DFT results

aminated m-HfO₂(001) slab carrying bridge-bonded NH₂ (3.8 nm⁻²) and bridge-bonded OH (3.8 nm⁻²), reaction O-H* + Hf(NMe2)4 → O-Hf(NMe2)3* + HNMe2 (Hf(NMe2)4 = tetrakis(dimethylamido)hafnium), 1.06 nm² slab cell, gas phase at 10 Pa; transition-state theory on HSE06-D3(BJ)//r2SCAN+rVV10 (remark: r2SCAN+rVV10 missed its lab check on sticking probabilities; a lower path may exist; crowded by its periodic images; the slab has a lower form); Arrhenius activation energy referenced to the adsorbed state at 250 °C: 0.25 eV; log10(k/s⁻¹) from the adsorbed state at 250 °C: 11.5; log10(k_rev/s⁻¹) at 250 °C: 12.1; log10 of the reaction probability at 250 °C: 0.0
bare TiN(100), H2 adsorbed on a full inhibitor layer of 1,2,4-triazole (bound by triazole → C2H2N3* + ½ H2; 5.6 per nm²), 1.78 nm² cell, gas at 10 Pa; transition-state theory on optB88-vdW//r2SCAN+rVV10 (remark: r2SCAN+rVV10 missed its lab check on layers' densities and losses); lg θeq for molecular adsorption at 250 °C, with no reactions considered: -7.7